Simulation summary

crystal  system  theory  remark  initial-state Ge 2p binding-energy shift (relative to the mean line inside the Ge) [eV]
Al2O3/Ge(001)  model's only Ge atom bonded to three Ge and one O in the Ge in a stack  PBEsol on HSE06 geometries  atoms' shifts narrowly missed their lab check; one small model of the interface  -0.15